DFT results

Formula	Case	Theory	Remark	Oxygen-17 isotropic hyperfine coupling (HFC) [MHz]	¹⁷O hyperfine coupling A_xx (smallest-magnitude principal value) [MHz]	Principal ¹⁷O hyperfine coupling constant of intermediate magnitude [MHz]	Principal ¹⁷O HFCC (largest in magnitude) [MHz]
In-Zn-O in the amorphous phase (In:Zn at. ratio 1:5)	O atom (neighbours Zn at 1.93 Å (which has 3 O), Zn at 2.01 Å (5 O), In at 2.03 Å (4 O); 2.36 Å from the defect) at an O vacancy with one H 3.3 Å away (charge 0; as H on metal; the missing O was bonded to 4 Zn; the metals nearest to the vacant site are In at 1.8 Å, Zn at 2.0 Å, Zn at 2.1 Å, In at 2.5 Å and Zn at 3.4 Å)	r²SCAN	not checked against measurements; a learned potential made the glass; it may ionize in a larger cell; this form is never the stable one in HSE06	-15.6	-1.1	-1.3	-44.5